DFT results

PBE0-D3(BJ) gives the gas-phase reaction ZnCl2(NHMe2) → ZnCl2 + HNMe2 an initial-state Zn-N bond length for the ligand that is lost of 2.097 Å, a total Wiberg-Mayer bond order to the dissociating ligand of 0.19, a relaxed force constant (1/compliance constant) of the scissile bond of 92 N/m, a Bader charge of the leaving ligand in the reactant of 0.14 e and a De to unrelaxed fragments of 139 kJ/mol.

PBE0-D3(BJ) gives the gas-phase reaction Zn(NMe2) → Zn + NMe2 an initial-state Zn-N bond length for the ligand that is lost of 1.901 Å, a total Wiberg-Mayer bond order to the dissociating ligand of 0.55, a relaxed force constant (1/compliance constant) of the scissile bond of 124 N/m, a Bader charge of the leaving ligand in the reactant of -0.44 e and a De to unrelaxed fragments of 48 kJ/mol.

PBE0-D3(BJ) gives the gas-phase reaction ZnEt2(NHMe2) → ZnEt2 + HNMe2 an initial-state Zn-N bond length for the ligand that is lost of 2.324 Å, a total Wiberg-Mayer bond order to the dissociating ligand of 0.09, a relaxed force constant (1/compliance constant) of the scissile bond of 31 N/m, a Bader charge of the leaving ligand in the reactant of 0.07 e and a De to unrelaxed fragments of 61 kJ/mol.

PBE0-D3(BJ) predicts that the gas-phase reaction Zn(NMe2)2 → Zn(NMe2) + NMe2 has an initial-state Zn-N bond length for the ligand that is lost of 1.789 Å, a total Wiberg-Mayer bond order to the dissociating ligand of 0.53, a relaxed force constant (1/compliance constant) of the scissile bond of 369 N/m, a Bader charge of the leaving ligand in the reactant of -0.53 e and a De to unrelaxed fragments of 291 kJ/mol.

PBE0-D3(BJ) predicts that the gas-phase reaction ZnMe2(NMe3) → ZnMe2 + NMe3 has an initial-state Zn-N bond length for the ligand that is lost of 2.387 Å, a total Wiberg-Mayer bond order to the dissociating ligand of 0.07, a relaxed force constant (1/compliance constant) of the scissile bond of 24 N/m, a Bader charge of the leaving ligand in the reactant of 0.06 e and a De to unrelaxed fragments of 56 kJ/mol.